Calculated properties

- LuVO$_{3}$ (Pnma): r2SCAN+U, with HSE06's ε∞ static dielectric constant ε$_{0}$ 17.3
- γ′-V$_{2}$O$_{5}$ (Pnma): r2SCAN+U static dielectric constant ε$_{0}$ 20.3 [observed: V2O5 (Pmmn): static permittivity = 13.84]
- ZnAlON (Pmc21): r2SCANh static dielectric constant ε$_{0}$ 8.7
- Te$_{3}$SeO$_{8}$ (P-1): r2SCAN+D4 static dielectric constant ε$_{0}$ 17.6
- ScGa7N8 (Cm): r2SCANh static dielectric constant ε$_{0}$ 10.1
- NaAu$_{3}$Ga$_{4}$S$_{8}$ (P1): r2SCANh static dielectric constant ε$_{0}$ 7.8
- InTaO3 (R3m): r2SCANh static dielectric constant ε$_{0}$ 77.9
- Na2CuTiO4 (P-1): r2SCAN, with HSE06's ε∞ static dielectric constant ε$_{0}$ 22.6
- Si$_{2}$C$_{5}$ (Pna2$_{1}$): r2SCAN static dielectric constant ε$_{0}$ 8.7
- garnet-type Li$_{3}$Sm$_{3}$Te$_{2}$O$_{12}$: r2SCANh static dielectric constant ε$_{0}$ 10.6
- TaMoO4 (I41md): r2SCAN+U, with HSE06's ε∞ static dielectric constant ε$_{0}$ 26.8
- TiNbVO6 (P21): r2SCAN, with HSE06's ε∞ static dielectric constant ε$_{0}$ 56.3